| Compound | Symmetry | Method | Doping-limit window width [eV] |
|---|---|---|---|
| Cu2Ga2Al4TeS9 | P1 | derived from HSE06, and from the study of doping limits (r2SCAN, against HSE06's band edges) | 0.67 |
| InMg14LiS16 | I4/mmm, #139 | derived from HSE06, and from the study of doping limits (r2SCAN, against HSE06's band edges) | 0.87 |
| HgZn2O3 | Fdd2 | derived from HSE06, and from the study of doping limits (r2SCAN, against HSE06's band edges) | 1.60 |
| ordered In0.875Al0.125P | F-43m, #216 | derived from HSE06, and from the study of doping limits (r2SCAN+rVV10, against HSE06's band edges) | 2.46 |